First-principles data

With r2SCAN+rVV10, we obtain for CuCoIn₂Se₅ (P2₁/c) a D_calc of 5.98 g/cm3, a decomposition energy (negative if stable) of 118 meV atom⁻¹, a cohesive energy E_c of 3.51 eV atom⁻¹ and a DOS at the Fermi level of 0.36 per eV per atom.

With DFT-r2SCAN, we obtain for calcium carbonate (CaCO₃) (Cmcm) a D_calc of 2.28 g/cm3, a decomposition energy (negative if stable) of 104 meV atom⁻¹ and a cohesive energy E_c of 5.97 eV atom⁻¹. Experiment gives CaCO3 (R-3c) a density of 2.7 g/cm³ (298 K) and a cohesive energy of 2850 kJ/mol (standard enthalpy of atomisation).

Calculations on Cu2HfO4 (P21) with DFT-r2SCAN yield a D_calc of 8.10 g/cm3, a decomposition energy (negative if stable) of 46 meV atom⁻¹ and a cohesive energy E_c of 5.67 eV atom⁻¹.

Calculations on Ca₃LaGaSb₄ (Pmmm) with DFT-r2SCAN yield a D_calc of 4.81 g/cm3, a decomposition energy (negative if stable) of 275 meV atom⁻¹, a cohesive energy E_c of 3.42 eV atom⁻¹ and a DOS at the Fermi level of 0.31 per eV per atom.